Computed values

crystal, method, result
"10 µm, 7×10¹⁵ cm⁻³ doped 3C-AlGa3N4 drift region", VASP (mBJ), V_(BR) 2310 V; maximum field strength at breakdown 3.01 MV/cm; log10(J_tunnel) at VBR -14.7 A/cm²; electron drift velocity under breakdown conditions 0.845 10⁷ cm/s; hole ionization threshold 4.74 eV
0.8 µm thick GeSi layer with a doping concentration of 1 × 10¹⁶ cm⁻³, VASP (PBE), V_(BR) 18.6 V; electron drift velocity under breakdown conditions 0.868 10⁷ cm/s; electric field F at αh = 10⁴ cm⁻¹ 0.227 MV/cm
"Al3GaAs4 (1.15 µm, 1e15 cm⁻³ doping)", VASP (PBE), V_(BR) 42.2 V; log10(J_tunnel) at VBR -19.3 A/cm²; electron impact ionization threshold 2.77 eV
"2H-AlN (thickness 5 µm, doping 7e15 cm⁻³)", Quantum ESPRESSO (PBE), V_(BR) 2450 V; maximum field strength at breakdown 5.26 MV/cm; log10(J_tunnel) at VBR -5.83 A/cm²; electron drift velocity under breakdown conditions 0.892 10⁷ cm/s
"10 µm, 2×10¹⁵ cm⁻³ doped 3C-AlN drift region", "PBE bands corrected to HSE06 with PBE electron-phonon scattering, in energy-diffusion and device equations", V_(BR) 3570 V
1.4 µm thick GaIn3P4 layer with a doping concentration of 2.2 × 10¹⁶ cm⁻³, VASP (PBE), V_(BR) 48.7 V; log10(J_tunnel) at VBR 0.353 A/cm²; electron impact ionization threshold 2.72 eV; electron drift velocity under breakdown conditions 0.576 10⁷ cm/s; electric field F at αh = 10⁴ cm⁻¹ 0.387 MV/cm
10-µm-thick 4H-GaN layer with a doping concentration of 7 × 10¹⁵ cm⁻³, VASP (mBJ), V_(BR) 2200 V; maximum field strength at breakdown 2.86 MV/cm; electron drift velocity under breakdown conditions 0.807 10⁷ cm/s
"1.15 µm of AlAs, doped to 1e15 cm⁻³", VASP (PBE), V_(BR) 47.4 V; electron impact ionization threshold 2.98 eV; electric field F at αh = 10⁴ cm⁻¹ 0.482 MV/cm
"Al3GaAs3P (0.5 µm, 1e15 cm⁻³ doping)", VASP (mBJ), V_(BR) 29.4 V; electron impact ionization threshold 3.35 eV; electron drift velocity under breakdown conditions 0.575 10⁷ cm/s
"6 µm of 3C-SiC, doped to 1e16 cm⁻³", Quantum ESPRESSO (PBE), V_(BR) 353 V; maximum field strength at breakdown 1.11 MV/cm; field strength for an electron impact ionisation rate of 10⁴ per cm 1.01 MV/cm; electron drift velocity under breakdown conditions 1.48 10⁷ cm/s
"1.15 µm of Al3InAs4, doped to 1e15 cm⁻³", diode avalanche simulation with ionisation coefficients from HSE06-matched PBE bands and PBE phonons, V_(BR) 54.5 V
"10 µm of 3C-C, doped to 2e15 cm⁻³", VASP (mBJ), V_(BR) 2320 V; electron drift velocity under breakdown conditions 1.78 10⁷ cm/s; hole ionization threshold 7.11 eV
"0.96 µm of Al3GaAs2Sb2, doped to 1e15 cm⁻³", VASP (mBJ), V_(BR) 35.3 V; log10(J_tunnel) at VBR -17.8 A/cm²; electron impact ionization threshold 2.70 eV; electron drift velocity under breakdown conditions 0.488 10⁷ cm/s
"10 µm, 2×10¹⁵ cm⁻³ doped 3C-Al3GaN4 drift region", "PBE bands corrected to HSE06 with PBE electron-phonon scattering, in energy-diffusion and device equations", V_(BR) 2740 V
"10 µm of 2H-AlGaN2, doped to 2e15 cm⁻³", Quantum ESPRESSO (PBE), V_(BR) 2460 V; maximum field strength at breakdown 2.66 MV/cm; log10(J_tunnel) at VBR -6.58 A/cm²; hole ionization threshold 3.90 eV
"20 µm, 5.5×10¹⁵ cm⁻³ doped 3C-AlGaN2 drift region", VASP (mBJ), V_(BR) 5140 V; maximum field strength at breakdown 3.70 MV/cm; log10(J_tunnel) at VBR -11.4 A/cm²; field strength for an electron impact ionisation rate of 10⁴ per cm 4.12 MV/cm
"(GeSi)(Si) (1.52 µm, 2e15 cm⁻³ doping)", diode avalanche simulation with ionisation coefficients from HSE06-matched PBE bands and PBE phonons, V_(BR) 44.4 V
"GaAs (0.6 µm, 1e15 cm⁻³ doping)", VASP (mBJ), V_(BR) 21.4 V; electron impact ionization threshold 2.98 eV
1.4 µm thick Al3InP4 layer with a doping concentration of 3 × 10¹⁶ cm⁻³, VASP (mBJ), V_(BR) 80.0 V; electron impact ionization threshold 3.56 eV
"GaP (2 µm, 1e15 cm⁻³ doping)", VASP (mBJ), V_(BR) 99.9 V; electric field F at αh = 10⁴ cm⁻¹ 0.505 MV/cm
"2H-BP (thickness 20 µm, doping 2e15 cm⁻³)", VASP (mBJ), V_(BR) 1130 V; maximum field strength at breakdown 0.965 MV/cm; field strength for an electron impact ionisation rate of 10⁴ per cm 1.18 MV/cm
"AlGa3As2P2 (1.6 µm, 1e15 cm⁻³ doping)", VASP (PBE), V_(BR) 61.1 V; log10(J_tunnel) at VBR -18.6 A/cm²; electron impact ionization threshold 2.57 eV
"1 µm of In2AsP, doped to 2e15 cm⁻³", diode avalanche simulation with ionisation coefficients from HSE06-matched PBE bands and PBE phonons, V_(BR) 37.1 V
"0.95 µm of Al3GaSb4, doped to 1e15 cm⁻³", VASP (mBJ), V_(BR) 27.7 V; electron drift velocity under breakdown conditions 0.471 10⁷ cm/s; electric field F at αh = 10⁴ cm⁻¹ 0.307 MV/cm